First-principles data

We ran PBEsol on C15 Ir2Np and found that its electronic DOS in a window of about ±0.2 eV centered on the Fermi energy is 2.346 states/eV per atom, its spin polarization around the Fermi energy is 62.59 % and its largest atomic spin magnetic moment is 3.399 μB. In experiments on Ir2Np (Fd-3m), the ordered moment is 0.6 μB (cubic Laves phase (MgCu2 type), for Np, neutron diffraction or Mössbauer).

We ran PBEsol+SOC on AuGaNiPd3 in No. 187 and found that its electronic DOS in a window of about ±0.2 eV centered on the Fermi energy is 0.613 states/eV per atom.

We ran PBEsol on Cd3SnTe4 in No. 221 (+1.5% shear, axes [110] and [001]) and found that its electronic DOS in a window of about ±0.2 eV centered on the Fermi energy is 0.209 states/eV per atom, its strain-induced change in total energy is 0.361 meV/atom and its σ_shear is 0.294 GPa.

When InLi3 in No. 139 is calculated with PBEsol, the electronic DOS in a window of about ±0.2 eV centered on the Fermi energy is 0.395 states/eV per atom, the average band velocity magnitude at EF is 8.479 10⁵ m/s, the G_Hill is 15.64 GPa, the aggregate Young's modulus Y (VRH) is 39.17 GPa, the VRH Poisson's ratio is 0.252 and the aggregate compressional wave velocity VP is 3.858 km s⁻¹.

When AlCo4GaLa4 in No. 5 (in the unit cell of La4Ru4AlGa) is calculated with HSEsol, the electronic DOS in a window of about ±0.2 eV centered on the Fermi energy is 0.539 states/eV per atom.

We ran TM on Co4PtTi5 in No. 123 and found that its electronic DOS in a window of about ±0.2 eV centered on the Fermi energy is 0.924 states/eV per atom, its spin polarization around the Fermi energy is 39.62 % and its largest atomic spin magnetic moment is 1.127 μB.

When Ti4IrCo in P4/mmm (+2.4% shear strain between [100] and [001]) is calculated with vdW-DF, the electronic DOS in a window of about ±0.2 eV centered on the Fermi energy is 0.609 states/eV per atom and the spin polarization around the Fermi energy is 3.65 %.

When AlTi5 in No. 65 is calculated with rSCAN (remark: doubtful: the average over energy may be far from the value at the Fermi level itself, and can even change the other way), the electronic DOS in a window of about ±0.2 eV centered on the Fermi energy is 1.202 states/eV per atom.

We ran TM on HfPt in No. 51 and found that its electronic DOS in a window of about ±0.2 eV centered on the Fermi energy is 0.831 states/eV per atom and its average band velocity magnitude at EF is 4.462 10⁵ m/s.

We ran PBEsol on Sc4Se3Ti in No. 65 (remark: not the ground state) and found that its electronic DOS in a window of about ±0.2 eV centered on the Fermi energy is 0.755 states/eV per atom, its spin polarization around the Fermi energy is 9.32 % and its largest atomic spin magnetic moment is 1.614 μB.

We ran PBEsol on Ga4NAs2Sb in R3m (on the lattice of In4NAs2Sb) and found that its electronic DOS in a window of about ±0.2 eV centered on the Fermi energy is 0.158 states/eV per atom.

We ran MS-PBEl on GeHgTe in No. 156 and found that its electronic DOS in a window of about ±0.2 eV centered on the Fermi energy is 0.251 states/eV per atom and its average band velocity magnitude at EF is 6.207 10⁵ m/s.

When SiY2Zn in No. 123 is calculated with TM (remark: doubtful), the electronic DOS in a window of about ±0.2 eV centered on the Fermi energy is 0.451 states/eV per atom.

We ran WC on CuS in C2/m and found that its electronic DOS in a window of about ±0.2 eV centered on the Fermi energy is 0.356 states/eV per atom and its average band velocity magnitude at EF is 4.902 10⁵ m/s.

When BaPb3Rh in No. 107 is calculated with vdW-DF-C09, the electronic DOS in a window of about ±0.2 eV centered on the Fermi energy is 0.460 states/eV per atom.

When CaSr4Zn in No. 123 (biaxial ε∥ = -3.6%, (001) plane) is calculated with optPBE-vdW, the electronic DOS in a window of about ±0.2 eV centered on the Fermi energy is 1.089 states/eV per atom, the strain-induced change in total energy is 10.02 meV/atom and the average in-plane stress (tensile positive) is -1.083 GPa.

We ran r2SCAN on AgAlCu5Rh in No. 25 (+2.25% shear, axes [010] and [001]) and found that its electronic DOS in a window of about ±0.2 eV centered on the Fermi energy is 0.377 states/eV per atom, its strain-induced change in total energy is 1.025 meV/atom and its σ_shear is 1.147 GPa.

We ran HSE06 on Cu3IrTa4 in No. 47 (+2.25% axial strain along [010] at fixed cross-section) and found that its electronic DOS in a window of about ±0.2 eV centered on the Fermi energy is 0.637 states/eV per atom, its strain-induced change in total energy is 5.785 meV/atom and its tension-positive uniaxial stress is 5.401 GPa.

We ran vdW-DF-cx on CuNi6Pt in No. 123 and found that its electronic DOS in a window of about ±0.2 eV centered on the Fermi energy is 1.428 states/eV per atom, its spin polarization around the Fermi energy is -67.73 % and its largest atomic spin magnetic moment is 0.585 μB.

When FeO6Pb2Ti in No. 225 is calculated with LAK, the electronic DOS in a window of about ±0.2 eV centered on the Fermi energy is 0.169 states/eV per atom, the spin polarization around the Fermi energy is 88.58 % and the largest atomic spin magnetic moment is 3.554 μB.

When Au3Sc2Y in No. 123 is calculated with LAK, the electronic DOS in a window of about ±0.2 eV centered on the Fermi energy is 0.611 states/eV per atom.

When AgAuGa4Pt2 in No. 6 is calculated with r2SCAN, the electronic DOS in a window of about ±0.2 eV centered on the Fermi energy is 0.254 states/eV per atom.

When BNi2Pd in No. 63 is calculated with WC, the electronic DOS in a window of about ±0.2 eV centered on the Fermi energy is 0.642 states/eV per atom.

When NSnZr3 in No. 63 (in the unit cell of Ti3SnN) is calculated with LDA, the electronic DOS in a window of about ±0.2 eV centered on the Fermi energy is 0.520 states/eV per atom.

When Au4Ba2InSi3 in No. 115 is calculated with LAK, the electronic DOS in a window of about ±0.2 eV centered on the Fermi energy is 0.438 states/eV per atom.

When AsGaIn4N4 in No. 119 is calculated with SCAN, the electronic DOS in a window of about ±0.2 eV centered on the Fermi energy is 0.122 states/eV per atom.

When Ag2Al4CoNi in No. 99 (in the unit cell of Ru2CoNiAl4) is calculated with PBEsol+SOC, the electronic DOS in a window of about ±0.2 eV centered on the Fermi energy is 0.329 states/eV per atom, the largest atomic spin magnetic moment is 0.548 μB and the maximum absolute local orbital moment is 0.024 μB.

When InLiNiZr in No. 129 is calculated with vdW-DF, the electronic DOS in a window of about ±0.2 eV centered on the Fermi energy is 0.475 states/eV per atom.

We ran PBEsol on BaAgAl2 in R-3m and found that its electronic DOS in a window of about ±0.2 eV centered on the Fermi energy is 0.800 states/eV per atom and its average band velocity magnitude at EF is 4.094 10⁵ m/s.

When BiSbW in No. 139 is calculated with rev-vdW-DF2, the electronic DOS in a window of about ±0.2 eV centered on the Fermi energy is 0.492 states/eV per atom.

When CoTi7 in No. 229 is calculated with HSE06, the electronic DOS in a window of about ±0.2 eV centered on the Fermi energy is 1.450 states/eV per atom.

We ran HSE06 on C3HfSiTa3 in No. 160 and found that its electronic DOS in a window of about ±0.2 eV centered on the Fermi energy is 0.389 states/eV per atom.